Computed values

Ir₂In₃ (P-3m1), (0001) face, slab thickness = 11.0 Å by WC -> electronic density of states near the Fermi level (within about 0.2 eV) 0.562 states/eV per atom
Ag₆Al (I4/mmm) by r²SCAN -> cell length a 2.942 Å, lattice constant c 27.41 Å, crystallographic density Dx 9.435 g/cm^3, mean nearest-neighbour distance 2.828 Å, shortest interatomic distance 2.755 Å